Calculated properties

According to RPBE on r2SCAN+rVV10 geometries, InSe monolayer, free-standing, with one top-side Se point vacancy and one Zr atom (remark: not checked against measurements; leaving the opening costs more) has a through-plane migration barrier across the sheet from the deepest site of 1.65 eV.